Calculated properties

When dissociation of adsorbed Si2H6 into 2 SiH3* on Si-terminated tetragonal MoSi2(112) precovered with 19.4 Mo atoms nm⁻² (in-plane cell area 1.24 nm²) is calculated with r2SCAN+rVV10//rev-vdW-DF2 (remark: the same calculation in rev-vdW-DF2 missed its lab check on clean surfaces' barriers; the surface itself rearranges; the layer rearranges into a lower form than its reference; the path may rise further; only an estimate, as no saddle converged; further bonds break past the saddle), the TS energy vs. gas-phase reactant is -3.44 eV. When H transfer from adsorbed H2O to the surface, leaving adsorbed OH, on Rh(211) already bearing 1.7 MeCp ligands per square nanometer (in-plane cell area 1.78 nm²) is calculated with r2SCAN+rVV10//rev-vdW-DF2 (remark: the same calculation in rev-vdW-DF2 missed its lab check on clean surfaces' barriers; the layer has a lower arrangement that the search missed; counts from the reactant's rearranged layer; any barrier to entering the layer is left out; the slab's lower magnetic state isn't used), the TS energy vs. gas-phase reactant is -0.03 eV. When the reaction Ru(chd)(CO)3* → Ru(cyclo[CH2CHCHCHCHCH])(CO)3* + H* on Al-terminated RuAl(100) precovered with 22.3 Ru per nm² (1.61 nm² cell, chd: 1,3-cyclohexadiene) is calculated with rev-vdW-DF2 (remark: this method missed its lab check on clean surfaces' barriers; the program warned about an electronic state; the layer rearranges into a higher form than its reference, and a lower one may exist; the search may have missed a lower arrangement of the layer; further bonds break past the saddle), the TS energy vs. gas-phase reactant is -5.23 eV. We ran optB88-vdW//rev-vdW-DF2 on the reaction Ni(tmeda)Cl2* → Ni(tmeda)Cl* + Cl* on Al/Ni-terminated NiAl(110) precovered with 7.3 CH3 per nm² (1.64 nm² cell, tmeda: tetramethylethylenediamine) (remark: the same calculation in rev-vdW-DF2 missed its lab check on clean surfaces' barriers; any barrier to entering the layer is left out; only an estimate, as no saddle converged) and found that its TS energy vs. gas-phase reactant is -0.62 eV. When the reaction Pt(CH3)2(CO)2* → Pt(CH3)(CO)2* + CH3* on Si-terminated PtSi(011) (axes b < a < c) precovered with 17.7 Pt per nm² (1.58 nm² cell) is calculated with r2SCAN+rVV10//rev-vdW-DF2 (remark: the same calculation in rev-vdW-DF2 missed its lab check on clean surfaces' barriers), the TS energy vs. gas-phase reactant is -2.28 eV. When the reaction (CH3)2NNH2* → N(CH3)2* + NH2* on Ru(0001) precovered with 1.3 dmpd per nm² (1.59 nm² cell, dmpd: 2,4-dimethylpentadienyl) is calculated with rev-vdW-DF2 (remark: this method missed its lab check on clean surfaces' barriers; any barrier to entering the layer is left out), the TS energy vs. gas-phase reactant is -1.07 eV. We ran r2SCAN+rVV10//rev-vdW-DF2 on the reaction MoOCl3* → MoCl3* + O* on Mo(110) precovered with 10.7 H per nm² (1.12 nm² cell) (remark: the same calculation in rev-vdW-DF2 missed its lab check on clean surfaces' barriers) and found that its TS energy vs. gas-phase reactant is -4.28 eV and its transition-state energy relative to that on the clean surface, both referenced to the gas phase is 0.92 eV. We ran rev-vdW-DF2 on the reaction AlH3(N(CH3)3)* → AlH2(N(CH3)3)* + H* on Ir(111) precovered with 3.1 acac per nm² (1.61 nm² cell, acac: acetylacetonate) (remark: this method missed its lab check on clean surfaces' barriers; the layer has a lower arrangement that the search missed; the layer rearranges into a higher form than its reference, and a lower one may exist; the search may have missed a lower arrangement of the layer; any barrier to entering the layer is left out) and found that its TS energy vs. gas-phase reactant is -3.25 eV. We ran RPBE//rev-vdW-DF2 on the reaction SiHCl3* → SiCl3* + H* on Ni/Si-terminated NiSi(111) precovered with 8.6 CO per nm² (1.16 nm² cell) (remark: the surface itself rearranges) and found that its TS energy vs. gas-phase reactant is 3.25 eV and its transition-state energy relative to that on the clean surface, both referenced to the gas phase is 2.53 eV. When SiCl2(ads) → SiCl(ads) + Cl(ads) on CoSi2(111) (Si termination, O precoverage 10.8 nm⁻²) (in-plane cell area 1.12 nm²) is calculated with rev-vdW-DF2 (remark: this method missed its lab check on clean surfaces' barriers; the layer has a lower arrangement that the search missed; the surface itself rearranges; the layer rearranges into a lower form than its reference; may include a further rebuilding of the surface; only an estimate, as no saddle converged), the TS energy vs. gas-phase reactant is -1.48 eV and the transition-state energy relative to that on the clean surface, both referenced to the gas phase is 0.06 eV. We ran rev-vdW-DF2 on the elementary step SiCl4* → SiCl3* + Cl* on δ-phase Ni2Si(100) in the b < a < c axis setting (Ni termination) with O pre-adsorbed at 7.6 per nm² (in-plane cell area 1.05 nm²) (remark: this method missed its lab check on clean surfaces' barriers; the layer has a lower arrangement that the search missed; the surface itself rearranges; counts from the reactant's rearranged layer; may include a further rebuilding of the surface; any barrier to entering the layer is left out) and found that its TS energy vs. gas-phase reactant is -0.04 eV. We ran optB88-vdW//rev-vdW-DF2 on SiBrI3(ads) → SiBrI2(ads) + I(ads) on C54-TiSi2(131) (Si/Ti termination, a < b < c) (remark: the same calculation in rev-vdW-DF2 missed its lab check; it probably has a faster way to split; an earlier saddle may be higher; a reactant or product has no intact minimum; further bonds break past the saddle) and found that its TS energy vs. gas-phase reactant is -3.15 eV. When Cl atom transfer from adsorbed MoCl4 to the Si-terminated Mo5Si3(110) surface, leaving MoCl3* is calculated with rev-vdW-DF2 (remark: this method missed its lab check; the path may not begin at the reactant's pose; it probably has a faster way to split), the TS energy vs. gas-phase reactant is -3.61 eV. We ran optB88-vdW//rev-vdW-DF2 on Co(CH2CHCH2)(CO)3* → Co(CO)3* + CH2CHCH2* on H-precovered (15.4 nm⁻²) Co/Si-terminated CoSi(100) (in-plane cell area 1.56 nm²) (remark: the same calculation in rev-vdW-DF2 missed its lab check on clean surfaces' barriers; DFT didn't follow the whole path) and found that its TS energy vs. gas-phase reactant is -0.05 eV and its transition-state energy relative to that on the clean surface, both referenced to the gas phase is 0.78 eV. When the dissociation of adsorbed SiCl4 into adsorbed SiCl3 and adsorbed Cl on the Si-terminated (111) surface of NiSi2 precovered with 8.7 Cl per nm² (in-plane cell area 1.15 nm²) is calculated with r2SCAN+rVV10//rev-vdW-DF2 (remark: the same calculation in rev-vdW-DF2 missed its lab check on clean surfaces' barriers; the barrier may be too high, as the path starts above the reactants' lowest state; the surface itself rearranges; the layer rearranges into a higher form than its reference, and a lower one may exist; the barrier may be too low, as DFT didn't follow the whole path), the TS energy vs. gas-phase reactant is 2.98 eV. When Si3H8(ads) → SiH3SiHSiH3(ads) + H(ads) on Mo3Si(110) (Si termination, O precoverage 17.0 nm⁻²) (in-plane cell area 1.35 nm²) is calculated with rev-vdW-DF2 (remark: this method missed its lab check on clean surfaces' barriers; the layer has a lower arrangement that the search missed; the saddle has no imaginary mode on a rigid slab; the surface itself rearranges; counts from the reactant's rearranged layer; the top may be too high, as its layer is in a higher form than the reactant's; the search may have missed a lower arrangement of the layer; may include a further rebuilding of the surface), the TS energy vs. gas-phase reactant is 0.86 eV. When surface reaction W(CH3)6* → W(CH3)5* + CH3* over Si-terminated tetragonal WSi2(112) pre-covered by 7.2 H atoms per square nanometre (in-plane cell area 1.24 nm²) is calculated with r2SCAN+rVV10//rev-vdW-DF2 (remark: the same calculation in rev-vdW-DF2 missed its lab check on clean surfaces' barriers; any barrier to entering the layer is left out), the TS energy vs. gas-phase reactant is 0.13 eV. We ran rev-vdW-DF2 on the reaction AlH3(N(CH3)3)* → AlH2(N(CH3)3)* + H* on Al-terminated Al3Ti(110) precovered with 15.0 F per nm² (in-plane cell area 1.4 nm²) (remark: this method missed its lab check on clean surfaces' barriers; the layer has a lower arrangement that the search missed; the barrier may be far too high, as the path may not begin at the reactant's lowest pose; the surface itself rearranges; counts from the reactant's rearranged layer; the top may be too high, as its layer is in a higher form than the reactant's; may include a further rebuilding of the surface; any barrier to entering the layer is left out) and found that its TS energy vs. gas-phase reactant is 0.16 eV. When the surface step Ru(CO)4(ads) → Ru(CO)3(ads) + CO(ads) on RuSi(110) (CsCl type, Ru/Si termination) with 14.4 preadsorbed Si per nm² (in-plane cell area 0.97 nm²) is calculated with r2SCAN+rVV10//rev-vdW-DF2 (remark: the same calculation in rev-vdW-DF2 missed its lab check on clean surfaces' barriers), the TS energy vs. gas-phase reactant is -2.14 eV. We ran RPBE//rev-vdW-DF2 on SiF(CH3)3* → SiF(CH3)2* + CH3* on Pt(111) and found that its TS energy vs. gas-phase reactant is 1.76 eV.